GaN, point defect B<sub>Ga</sub>, charge +1, spin 1/2, about C3v symmetry, nucleus: Ga with 4 N at 1.95 Å, 2.96 Å from the atom with the most spin
functional: HSE06
quadrupole coupling eQVzz/h of ⁶⁹Ga: 0.26 MHz
net spin on the atom (in its Voronoi cell): -0.003 electrons
net p spin on the atom (in its PAW sphere): -0.002 electrons
net d spin on the atom (in its PAW sphere): -0.001 electrons

beta-Ga<sub>2</sub>O<sub>3</sub>, point defect W<sub>Ga</sub>, charge +2, spin 1/2, on the Ga site with 6 O at a mean 2.00 Å, about Cs symmetry, nucleus: Ga with 4 O at 1.82 to 1.89 Å, 3.38 Å from the atom with the most spin, mean of 2 alike
functional: r2SCAN on HSE06 geometries
quadrupole coupling eQVzz/h of ⁶⁹Ga: 24.4 MHz
net spin on the atom (in its Voronoi cell): 0.008 electrons

InGaZnO<sub>4</sub> (space group No. 10), v<sub>Ga</sub>–Al<sub>Ga</sub> pair, Ga and Zn ordered in rows, charge -2, spin 1/2, about Cs symmetry, nucleus: Ga with 4 O at 1.80 to 1.94 Å, 4.09 Å from the atom with the most spin, mean of 2 alike
functional: r2SCAN on HSE06 geometries
quadrupole coupling eQVzz/h of ⁶⁹Ga: -29.7 MHz
net spin on the atom (in its Voronoi cell): 0.000 electrons